Simulation summary

DFT-r2SCAN predicts that interstitial F next to interstitial O in diamond cubic Si [Fd-3m] (charge +1, C1 but nearly Cs symmetry, local vibrational mode: the highest of 3, an asymmetric Si-O-Si stretch) has a harmonic wavenumber shift Δν on substituting ¹⁸O for ¹⁶O at the defect's oxygen site of -46.7 cm⁻¹ and a Δω_harm (²⁸Si→³⁰Si, one Si at 1.61 Å from defect O) of -5.2 cm⁻¹. DFT-r2SCAN predicts that a carbon–magnesium defect pair (C(O)–Mg(Zr)) in monoclinic zirconium oxide (charge +2, at a 3-fold site of O, C1 symmetry, local vibrational mode: the highest of 3, mainly a stretch of O-C) (remark: its lab check passed, but had no case like this) has a ¹²C→¹³C isotope shift of the harmonic frequency for the defect's C atom of -29.7 cm⁻¹ and a harmonic wavenumber shift Δν for ¹⁸O-for-¹⁶O substitution at one oxygen atom 1.30 Å from the defect's carbon of -24.4 cm⁻¹.